Computed values

PBEsol+D3(BJ) gives Si3Sb4 (No. 227) a density of states within about 0.4 eV of the Fermi level of 0.610 states/eV per atom.
DFT-r2SCAN predicts that Fe (No. 139) has a density of states within about 0.4 eV of the Fermi level of 1.111 states/eV per atom and a largest spin moment on one atom of 2.511 μB. In the lab, Fe (γ (fcc)) shows an ordered moment of 0.7 μB (for Fe, precipitates in fcc copper, 1.5-4.6 K, neutron diffraction).
rSCAN predicts that Co2AgPd (No. 10) (nonmagnetic calculation) has a density of states within about 0.4 eV of the Fermi level of 2.022 states/eV per atom.
DFT (LDA) predicts that NbWMo2S8 (No. 8) (under uniaxial strain of -2.4% in the [010] direction) (remark: doubtful: the average over energy may be far from the value at the Fermi level itself, and can even change the other way) has a density of states within about 0.4 eV of the Fermi level of 0.243 states/eV per atom.
DFT-r2SCAN predicts that Ta4WTi2C7 (No. 8) (ε_biax = -0.8% in the (001) plane) (remark: doubtful: the average over energy may be far from the value at the Fermi level itself, and can even change the other way) has a density of states within about 0.4 eV of the Fermi level of 0.297 states/eV per atom.
DFT-PBE gives Hf2ZrCN2 (No. 5) (ε_biax = +1.2% in the (001) plane) a density of states within about 0.4 eV of the Fermi level of 0.273 states/eV per atom, an energy relative to the unstrained cell of 5.368 meV/atom and a mean in-plane stress, positive in tension of 5.895 GPa.
DFT-PBE gives AgO2 (No. 227) (remark: doubtful) a density of states within about 0.4 eV of the Fermi level of 1.070 states/eV per atom.
DFT-r2SCAN gives Si4GeC2Sn (Pm) (Pm order with 57% unlike pairs) a density of states within about 0.4 eV of the Fermi level of 0.137 states/eV per atom.
DFT-PBE gives spinel ZnNi2O4 (nonmagnetic calculation) (remark: doubtful) a density of states within about 0.4 eV of the Fermi level of 0.830 states/eV per atom.
DFT (LDA) predicts that HfTaC2 (No. 10) has a density of states within about 0.4 eV of the Fermi level of 0.249 states/eV per atom.
DFT-PBEsol predicts that ZrWC (No. 46) has a density of states within about 0.4 eV of the Fermi level of 0.476 states/eV per atom.
DFT-PBEsol gives Li2NbBiO6 (No. 146) (R3 ordered phase, 40% dissimilar pairs) (remark: doubtful) a density of states within about 0.4 eV of the Fermi level of 0.267 states/eV per atom.
LAK gives HfMoTi2O8 (No. 65) a density of states within about 0.4 eV of the Fermi level of 0.135 states/eV per atom, a spin polarisation near the Fermi level of 96.79 % and a largest spin moment on one atom of 1.567 μB.
SCAN gives Co2Ir (No. 139) a density of states within about 0.4 eV of the Fermi level of 1.058 states/eV per atom and a largest spin moment on one atom of 1.894 μB.
vdW-DF-C09 predicts that MnFe2Pd3Ni6 (No. 25) (ε_biax = +2.4% in the (001) plane) has a density of states within about 0.4 eV of the Fermi level of 0.833 states/eV per atom, a spin polarisation near the Fermi level of -43.38 % and a largest spin moment on one atom of 3.399 μB.
GFN1-xTB (tight binding) predicts that NbMo3S8 (No. 25) (uniaxial strain ∥ [001]: +4.5%, transverse dimensions constant) (remark: doubtful: it relaxed to a cell whose proportions differ from the given one's by over 8%) has a density of states within about 0.4 eV of the Fermi level of 0.326 states/eV per atom, an energy relative to the unstrained cell of 14.26 meV/atom and a uniaxial stress, positive in tension of 5.428 GPa.
rev-vdW-DF2 predicts that MoReS3Se (Pmm2) has a density of states within about 0.4 eV of the Fermi level of 0.439 states/eV per atom.
DFT (LDA) gives ordered Ta0.75Nb0.25Ni2 (No. 156) a density of states within about 0.4 eV of the Fermi level of 1.259 states/eV per atom.
DFT-r2SCAN gives Ba2YCu3O8 (No. 123) (8 GPa) a density of states within about 0.4 eV of the Fermi level of 0.407 states/eV per atom.
DFT-PBE gives MoTa3O8 (No. 8) (6 GPa) a density of states within about 0.4 eV of the Fermi level of 0.229 states/eV per atom.
DFT-PBE predicts that Ba2Mn2Sb2O (P63/mmc) (-1.5% uniaxial strain along [0001], other dimensions held) has a density of states within about 0.4 eV of the Fermi level of 0.356 states/eV per atom, a spin polarisation near the Fermi level of -22.30 %, a largest spin moment on one atom of 4.128 μB, an energy relative to the unstrained cell of 1.435 meV/atom and a uniaxial stress, positive in tension of -1.009 GPa.
DFT-PBEsol predicts that VMnFe4 (No. 186) (remark: doubtful) has a density of states within about 0.4 eV of the Fermi level of 1.361 states/eV per atom, a spin polarisation near the Fermi level of -6.86 % and a largest spin moment on one atom of 2.943 μB.
DFT (LDA) gives Sn6SiC5 (No. 8) (6 GPa) a density of states within about 0.4 eV of the Fermi level of 0.250 states/eV per atom.
DFT-PBEsol predicts that VTaO4 (I41md) (-2% biaxial strain in the (001) plane) has a density of states within about 0.4 eV of the Fermi level of 0.360 states/eV per atom, a spin polarisation near the Fermi level of 93.48 %, a largest spin moment on one atom of 1.744 μB, an energy relative to the unstrained cell of 11.56 meV/atom and a mean in-plane stress, positive in tension of -8.251 GPa.
PBE+D3(BJ) predicts that P (No. 64) has a density of states within about 0.4 eV of the Fermi level of 0.082 states/eV per atom.
DFT-PBEsol predicts that ReFePt2 (No. 47) (remark: not the ground state) has a density of states within about 0.4 eV of the Fermi level of 1.078 states/eV per atom and a largest spin moment on one atom of 2.664 μB.
DFT-PBEsol predicts that CoAgAl2 (P4/mmm) (spins alternating (110) planes) has a density of states within about 0.4 eV of the Fermi level of 0.481 states/eV per atom, a largest spin moment on one atom of 0.000 μB and an energy relative to the ferromagnetic start of 25.96 meV per Co atom.
DFT-PBE predicts that Nb3MoO8 (No. 21) (uniaxial strain ∥ [001]: +1.5%, transverse dimensions constant) has a density of states within about 0.4 eV of the Fermi level of 0.165 states/eV per atom.
AM05 gives ThCoAl4 (Cmcm) a density of states within about 0.4 eV of the Fermi level of 0.416 states/eV per atom.
DFT-r2SCAN gives Ti5V3Si8 (No. 65) a density of states within about 0.4 eV of the Fermi level of 0.620 states/eV per atom.
rVV10 gives TlSbSeTe (No. 25) a density of states within about 0.4 eV of the Fermi level of 0.505 states/eV per atom.
DFT-r2SCAN gives MoO2 (No. 227) a density of states within about 0.4 eV of the Fermi level of 0.657 states/eV per atom.